Simulation summary

Task: estimate the PBE+U result for HfFe3Rb2F12 (space group C2/m, no. 12).
Answer: maximum spin magnetic moment on a single atom 3.780 Bohr magnetons